Calculated properties

Compound & System & Theory & Remark & Segregation energy ΔE_seg from a bulk Rh substitutional site (negative if bound) [eV] \\
\hline
molybdenum impurity at the CSL Σ5 (310)[001] symmetric tilt boundary in fcc rhodium & substitutional at a Rh site 1.8 Å from the GB plane, one solute per 0.91 nm² & r2SCAN meta-GGA & this method missed its lab check & 0.06 \\